DFT results

We ran HSE06 on Zr_Sc[0] (site 1 of 2) in Sc2PbZrO6 (#146) (70-site supercell) and found that its mean outward NN displacement Δr around the defect is -0.002 Å and its maximum atomic displacement in the host lattice is 0.206 Å.
We ran WC on ScAu3 (#59) and found that its bulk modulus K is 147 GPa.
When Ga_Si (5-fold site) in La2ScPd4Si3 (#21) (substituted fraction x = 1/9) is calculated with HSE06 (remark: doubtful: it includes the strain energy of another functional's geometry), the ΔE_sub is 0.21 eV.
When Ca4Pd2CuAgP4 (#44) is calculated with r²SCAN, the mean density of states in a window of roughly ±0.4 eV centred on EF is 0.261 states/eV per atom and the energy of mixing ΔE_mix (reference states: Ca2PdCuP2 and Ca2PdAgP2, both in space group P-6m2) is -5.617 meV/atom.